Computed values

[r2SCAN] VN (P-6m2), added Nb atom, having taken the site of one V, which it pushed off: Bader charge of Nb = 1.80 e, magnetic moment of Nb = 0 μB, relaxation volume = 24.5 Å³, shortest Nb-N distance = 2.09 Å, shortest Nb-V distance = 2.67 Å
[RPBE//rev-vdW-DF2] HCOOH* → COOH* + H* on Cp-precovered Rh(111) (1.3 Cp/nm²), 1.57 nm² cell (remark: any barrier to entering the layer is left out): energy of the transition state relative to the gas-phase reactant = 0.58 eV